## Ga3Nb12Si (Pmmm)
DFT (r2SCAN) results
interband contribution to ε2 at 3 eV: 23
interband contribution to ε2 at 5 eV: 10

## Sn6Ni4Sc (I-42m)
DFT (r2SCAN) results
interband contribution to ε2 at 3 eV: 16
interband contribution to ε2 at 5 eV: 9.1

## NiCo2Y3 (P4/mmm)
DFT (r2SCAN) results
interband contribution to ε2 at 3 eV: 12
interband contribution to ε2 at 5 eV: 9.4

## MnLaO3 (P63/mmc)
r2SCAN+U results
interband contribution to ε2 at 0.5 eV: 4.7
interband contribution to ε2 at 0.75 eV: 2.7
interband contribution to ε2 at 1 eV: 1.9
interband contribution to ε2 at 1.25 eV: 1.4
interband contribution to ε2 at 1.5 eV: 1.2
interband contribution to ε2 at 2 eV: 0.97

## Ti2AuSn (P4/mmm)
DFT (r2SCAN) results
interband contribution to ε2 at 0.5 eV: 24
interband contribution to ε2 at 0.75 eV: 23
interband contribution to ε2 at 1 eV: 28
interband contribution to ε2 at 1.25 eV: 27
interband contribution to ε2 at 1.5 eV: 23
interband contribution to ε2 at 2 eV: 19

## CuLuSb2 (P4/nmm)
DFT (r2SCAN) results
interband contribution to ε2 at 3 eV: 21
interband contribution to ε2 at 5 eV: 8.8

## YInSn (P3m1)
DFT (r2SCAN) results
interband contribution to ε2 at 3 eV: 21
interband contribution to ε2 at 5 eV: 6.4

## Ga8Ge (Fmmm)
DFT (r2SCAN) results
interband contribution to ε2 at 3 eV: 8.5
interband contribution to ε2 at 5 eV: 1.4

## Ga2Au3Cu4 (C2/m)
DFT (r2SCAN) results
interband contribution to ε2 at 3 eV: 10
interband contribution to ε2 at 5 eV: 5.6

## Al4ZnIr3La2 (P-4m2)
DFT (r2SCAN) results
interband contribution to ε2 at 3 eV: 13
interband contribution to ε2 at 5 eV: 7.5

## AlInCa (P-6m2)
DFT (r2SCAN) results
interband contribution to ε2 at 3 eV: 13
interband contribution to ε2 at 5 eV: 4.7

## GaZnNiSr (R3m)
DFT (r2SCAN) results
interband contribution to ε2 at 0.5 eV: 59
interband contribution to ε2 at 0.75 eV: 31
interband contribution to ε2 at 1 eV: 18
interband contribution to ε2 at 1.25 eV: 14
interband contribution to ε2 at 1.5 eV: 10
interband contribution to ε2 at 2 eV: 8.6

## Sc2RhPt (P4/mmm)
DFT (r2SCAN) results
interband contribution to ε2 at 0.5 eV: 58
interband contribution to ε2 at 0.75 eV: 34
interband contribution to ε2 at 1 eV: 16
interband contribution to ε2 at 1.25 eV: 9.4
interband contribution to ε2 at 1.5 eV: 8.6
interband contribution to ε2 at 2 eV: 7.3

## RhNiTa2 (P4mm)
DFT (r2SCAN) results
interband contribution to ε2 at 0.5 eV: 66
interband contribution to ε2 at 0.75 eV: 61
interband contribution to ε2 at 1 eV: 39
interband contribution to ε2 at 1.25 eV: 37
interband contribution to ε2 at 1.5 eV: 28
interband contribution to ε2 at 2 eV: 26

## Y2AuGa (P21/m)
DFT (r2SCAN) results
interband contribution to ε2 at 3 eV: 6.1
interband contribution to ε2 at 5 eV: 8.6

## La3Pd2Sn7 (Cmmm)
DFT (r2SCAN) results
interband contribution to ε2 at 0.5 eV: 61
interband contribution to ε2 at 0.75 eV: 45
interband contribution to ε2 at 1 eV: 44
interband contribution to ε2 at 1.25 eV: 37
interband contribution to ε2 at 1.5 eV: 29
interband contribution to ε2 at 2 eV: 20

## Sn4InAg3Sr2 (P-4m2)
DFT (r2SCAN) results
interband contribution to ε2 at 3 eV: 15
interband contribution to ε2 at 5 eV: 4.6

## AgBiSe3 (Cmcm)
r2SCAN+rVV10 results
interband contribution to ε2 at 3 eV: 18
interband contribution to ε2 at 5 eV: 6.7

## GaZn11Mg (C2/m)
DFT (r2SCAN) results
interband contribution to ε2 at 0.5 eV: 181
interband contribution to ε2 at 0.75 eV: 135
interband contribution to ε2 at 1 eV: 91
interband contribution to ε2 at 1.25 eV: 66
interband contribution to ε2 at 1.5 eV: 56
interband contribution to ε2 at 2 eV: 29

## ZnLa8 (I4/mmm)
DFT (r2SCAN) results
interband contribution to ε2 at 0.5 eV: 125
interband contribution to ε2 at 0.75 eV: 90
interband contribution to ε2 at 1 eV: 60
interband contribution to ε2 at 1.25 eV: 48
interband contribution to ε2 at 1.5 eV: 36
interband contribution to ε2 at 2 eV: 22

## IrRhO4 (I41md)
DFT (r2SCAN) results
interband contribution to ε2 at 3 eV: 6.3
interband contribution to ε2 at 5 eV: 6.8

## Hf4N (Pm-3m)
DFT (r2SCAN) results
interband contribution to ε2 at 3 eV: 14
interband contribution to ε2 at 5 eV: 7.3

## Ca4InO5 (I4/m)
DFT (r2SCAN) results
interband contribution to ε2 at 3 eV: 0.38
interband contribution to ε2 at 5 eV: 1.2

## Zn3Au4Ni (P4/mmm)
DFT (r2SCAN) results
interband contribution to ε2 at 3 eV: 8.4
interband contribution to ε2 at 5 eV: 4.8

## ZnRh2La2 (Immm)
DFT (r2SCAN) results
interband contribution to ε2 at 0.5 eV: 33
interband contribution to ε2 at 0.75 eV: 32
interband contribution to ε2 at 1 eV: 24
interband contribution to ε2 at 1.25 eV: 21
interband contribution to ε2 at 1.5 eV: 20
interband contribution to ε2 at 2 eV: 15

## BaIrSn (P21/c)
DFT (r2SCAN) results
interband contribution to ε2 at 0.5 eV: 46
interband contribution to ε2 at 0.75 eV: 29
interband contribution to ε2 at 1 eV: 21
interband contribution to ε2 at 1.25 eV: 14
interband contribution to ε2 at 1.5 eV: 14
interband contribution to ε2 at 2 eV: 12

## Rh2FeNb (P4/mmm)
DFT (r2SCAN) results
interband contribution to ε2 at 0.5 eV: 31
interband contribution to ε2 at 0.75 eV: 22
interband contribution to ε2 at 1 eV: 16
interband contribution to ε2 at 1.25 eV: 20
interband contribution to ε2 at 1.5 eV: 33
interband contribution to ε2 at 2 eV: 49

## Ni2ZnAl2 (P-3m1)
DFT (r2SCAN) results
interband contribution to ε2 at 3 eV: 9.6
interband contribution to ε2 at 5 eV: 8.5

## PtRuTi2 (P4/mmm)
DFT (r2SCAN) results
interband contribution to ε2 at 3 eV: 24
interband contribution to ε2 at 5 eV: 14

## Zr4RhCd (P4/mmm)
DFT (r2SCAN) results
interband contribution to ε2 at 0.5 eV: 53
interband contribution to ε2 at 0.75 eV: 38
interband contribution to ε2 at 1 eV: 40
interband contribution to ε2 at 1.25 eV: 34
interband contribution to ε2 at 1.5 eV: 26
interband contribution to ε2 at 2 eV: 27

## PtCuAl4 (P4/mmm)
DFT (r2SCAN) results
interband contribution to ε2 at 0.5 eV: 82
interband contribution to ε2 at 0.75 eV: 40
interband contribution to ε2 at 1 eV: 18
interband contribution to ε2 at 1.25 eV: 8.9
interband contribution to ε2 at 1.5 eV: 6.3
interband contribution to ε2 at 2 eV: 3.8

## CuBa2As3 (Fmmm)
r2SCAN+rVV10 results
interband contribution to ε2 at 0.5 eV: 33
interband contribution to ε2 at 0.75 eV: 16
interband contribution to ε2 at 1 eV: 14
interband contribution to ε2 at 1.25 eV: 8.7
interband contribution to ε2 at 1.5 eV: 8.2
interband contribution to ε2 at 2 eV: 11